First-principles data

Y$_4$GeBiTe$_2$ (P2/m) by BEEF-vdW -> V/N 29.5 Å³/atom
CsCaI$_3$ (caesium calcium iodide) (Cmcm), point defect Se$_{\mathrm{I}}$ (5-fold site), site fraction 1/18 by r²SCAN -> total spin magnetic moment of the cell 1 μ_B, maximum local spin moment 0.702 μ_B
CaLa$_5$(110) (P4/mmm), 5.1 Å thick layer by r2SCAN+SOC -> average DOS within approximately ±0.2 eV of the Fermi level 1.637 states/eV per atom
Sc$_5$ZrP$_6$ (C2/m) by GGA-PBEsol -> enthalpy of formation -1.56 eV/atom